DFT results

| Compound | Symmetry | Theory | Result |
|---|---|---|---|
| Y₂PtAu₃ | Pmm2, #25 | DFT (r2SCAN) | mean Y Bader volume 15.2 Å^3; mean Pt Bader volume 24.6 Å^3; mean Au Bader volume 24.6 Å^3 |
| VCrC2 | R-3m | DFT (r2SCAN) | ΔE_f -0.2 eV atom⁻¹ |
| Zr₆ZnGa | Pm3̄, #200 | DFT (r2SCAN) | first-neighbor distance r(Zr–Zr) 2.74 Å; distance between the nearest zirconium and gallium atoms 3.07 Å; distance between the nearest zirconium and zinc atoms 3.07 Å |
| Y₃NiZn₃Ge₂ | P6̄2m, #189 | DFT (r2SCAN) | average Bader charge of Y 1.61 e; average Bader charge of Ni -1.03 e; average Bader charge of Zn -0.22 e; average Bader charge of Ge -1.57 e |
| FrK(ClO₄)₂ | R3̄m, #166 | DFT (r2SCAN) | electron DOS effective mass 0.53 m₀; effective density of states at the conduction band edge at 300 K 9.6e+18 per cm³; splitting between the lowest and second-lowest conduction bands 1.31 eV; hole effective mass 24 m₀; density of states effective mass of holes 27 m₀; effective density of states in the valence band at 300 K 3.6e+21 per cm³ |
| Cs₃Tl₃PbCl₈ | R3̄m, #166 | r2SCAN+rVV10 | distance between the nearest lead and chlorine atoms 2.91 Å; distance between the nearest thallium and chlorine atoms 3.20 Å; distance between the nearest cesium and chlorine atoms 3.41 Å |
| Rb₃U₂HfTe₆ | C2/m, #12 | r2SCAN+rVV10 | net magnetization 0.0 μB/atom |
| MnAu₈In₂ | Immm, #71 | DFT (r2SCAN) | average Bader charge of Mn 1.09 e; average Bader charge of Au -0.35 e; average Bader charge of In 0.86 e |
| silver vanadium trioxide | P2₁/m, #11 | r2SCAN shifted to the HSE06 gap | direct absorption onset at α = 1 μm⁻¹ 3.24 eV; computed absorption edge offset above E_g 0.34 eV; direct absorption onset at α = 10 μm⁻¹ 3.29 eV; α_direct at λ = 589 nm 0.00 per μm; theoretical maximum power conversion efficiency of a 0.5 μm thick solar cell from direct absorption 2.3 % |
| Sr₁₀MgRu₄O₂₀ | I4/m, #87 | r2SCAN shifted to the HSE06 gap | computed absorption edge offset above E_g 0.12 eV; direct absorption onset at α = 10 μm⁻¹ 1.20 eV; α_direct at λ = 589 nm 27 per μm; theoretical maximum power conversion efficiency of a 0.5 μm thick solar cell from direct absorption 23.7 % |
| Sc₄C₂Bi | R3̄m, #166 | DFT (r2SCAN) | unscreened Drude ħω_p 3.35 eV; minimum unscreened plasma energy over polarizations 1.13 eV; lowest plasmon excitation energy 7.11 eV; solar absorptivity of the opaque material 51 %; T_lum (film thickness 10 nm) 39 %; energy width ΔE of the hyperbolic window 0.00 eV |
| SnGeVO₆ | P4₂nm, #102 | r2SCAN+U | V spin moment magnitude (with SOC) 0.82 μB |